First-principles data

formula, symmetry, method, superconducting critical temperature Tc (anisotropic Migdal–Eliashberg) [K]
ScSiS, P4/nmm, anisotropic Eliashberg theory in PBEsol, 0.5
TiP, Fm-3m, anisotropic Eliashberg theory in PBEsol, 5.9
LiAl2, I4/mmm, anisotropic Eliashberg theory in PBEsol, 1.0
ScHfSb, P4/nmm, anisotropic Eliashberg theory in PBEsol, 0.3
ScBeZn, Imma, anisotropic Eliashberg theory in PBEsol, 2.2
ε-ZrH2, I4/mmm, anisotropic Eliashberg theory in PBEsol, 0.0
Cu2ZrGa, Fm-3m, anisotropic Eliashberg theory in PBEsol, 0.6
Mg2TlPb, Fm-3m, anisotropic Eliashberg theory in PBEsol, 2.7
Nb6CuGe, Pm-3, anisotropic Eliashberg theory in PBEsol, 25.0
LaThPt2Si2, P-6m2, anisotropic Eliashberg theory in PBEsol, 5.9
AgCdSb, F-43m, anisotropic Eliashberg theory in PBEsol, 1.2
AgTe2, Pa-3, anisotropic Eliashberg theory in PBEsol, 4.2
AlB2-type ZrB2, P6/mmm, anisotropic Eliashberg theory in PBEsol, 0.0
Ni5InP, P4/mmm, anisotropic Eliashberg theory in PBEsol, 0.0
LiZrSiAs, P4/nmm, anisotropic Eliashberg theory in PBEsol, 0.0
NaPdH3, Pm-3m, anisotropic Eliashberg theory in PBEsol, 0.0
Li7Rh, Fm-3m, anisotropic Eliashberg theory in PBEsol, 0.2
B2 ScZn, -, anisotropic Eliashberg theory in PBEsol, 0.1
Sr3Ag2O4Cl2, I4/mmm, anisotropic Eliashberg theory in PBEsol, 0.0
NbS, P-6m2, anisotropic Eliashberg theory in PBEsol, 16.3
TiReTc2, I4/mmm, anisotropic Eliashberg theory in PBEsol, 9.9
BaMg2PdPt, I4mm, anisotropic Eliashberg theory in PBEsol, 0.0
LaIrAlSi, Cmcm, anisotropic Eliashberg theory in PBEsol, 3.9
RaAuH2, I4/mcm, anisotropic Eliashberg theory in PBEsol, 4.2